{"compound": "unsupported (101) thin film of I41/amd anatase TiO2 with a thickness of 6 metal-atom layers", "system": "2×1, bare, 1 Sr for Ti and 1 O vacancy per cell (39 Å²), dopants in the cation layer just beneath the outermost one", "method": "PBEsol on r²SCAN+rVV10 geometries", "remark": "not checked against measurements", "solution energy (taking up rock-salt SrO and giving off rutile TiO2) [eV per Sr]": 0.720, "doping-induced change in the vacuum level difference (dopant-side surface minus opposite surface) [eV]": 0.26}
{"compound": "unsupported (0001)-oriented slab of 6 cation layers from the P-3m1 hexagonal polymorph of La2O3", "system": "3.9 × 3.9 × 6.1 Å indexing cell, p(2×2), bare, 2 Sr_La with 1 V_O per 53 Å² cell, surface-cation-layer dopants", "method": "r²SCAN+rVV10", "remark": "not checked against measurements", "solution energy (taking up rock-salt SrO and giving off hexagonal La2O3) [eV per Sr]": 0.487, "doping-induced change in the vacuum level difference (dopant-side surface minus opposite surface) [eV]": -0.24}